Simulation summary

compound & symmetry & method & magnetic moment per atom [μB per atom] \\
\hline
Lu$_{5}$Zr$_{3}$Co$_{16}$ & P$\bar{4}$3m, no. 215 & DFT-r2SCAN & 0.64 \\